312 MAX phase Ti₃C₂Sn by r2SCAN+SOC → heat of formation -0.9 eV atom⁻¹
Hf₂NbC₃ in P3̄m1, #164 by DFT-LDA → heat of formation -0.9 eV atom⁻¹
CdZn₃SSe₃ in P3m1, #156 by PET-MAD-S 1.6 (machine-learned potential) → heat of formation -0.8 eV atom⁻¹
TiWCoCu in Pmmm, #47 by HSE06 hybrid DFT → heat of formation 0.3 eV atom⁻¹
CdMgSSe in P3m1, #156 by r2SCAN meta-GGA → heat of formation -1.2 eV atom⁻¹
PdAuAgIn in Pmmm, #47 by r2SCAN meta-GGA → heat of formation -0.3 eV atom⁻¹
ScGaAl₂N₄ in P4̄2m, #111 by SCAN (remark: doubtful: it includes the strain energy of another functional's geometry) → heat of formation -1.3 eV atom⁻¹
ZnSnS₂ in C2/m, #12 by PET-OMat-S (machine-learned potential) → heat of formation -0.4 eV atom⁻¹
SrNiSn2Ge in I4mm by WC → heat of formation -0.5 eV atom⁻¹
Cs2Rb2Br3I in Cmmm by PET-OMAD-S (machine-learned potential) → heat of formation -1.8 eV atom⁻¹
Zr2VRh in P4/mmm by r2SCAN meta-GGA → heat of formation -0.4 eV atom⁻¹
Cs₂WO₂F₄ in C2/m, #12 by r2SCAN meta-GGA → heat of formation -2.8 eV atom⁻¹
MgHfGa2 in P4/mmm by LAK → heat of formation -0.3 eV atom⁻¹
Zr4Se7S in Cm by DFT-LDA (remark: doubtful: it includes the strain energy of another functional's geometry) → heat of formation -1.4 eV atom⁻¹
Sr₂PtCo₃ in R3̄m, #166 by GGA-PBEsol → heat of formation 0.0 eV atom⁻¹
ZrNb2Pt in P42/mmc by PET-OMat-S (machine-learned potential) → heat of formation -0.5 eV atom⁻¹